First-principles data

Calculations on a Sr vacancy (V(Sr)) in SrZn₂(AsO₄)₂ (P2₁/c, no. 14) with r²SCAN with HSE06 band edges (remark: further charges may be stable) yield a no. of unpaired e⁻ (charge +2) of 0.00, a no. of unpaired e⁻ (charge 0) of 0.00, a no. of unpaired e⁻ (charge -1) of 1 and a no. of unpaired e⁻ (charge -2) of 0.00.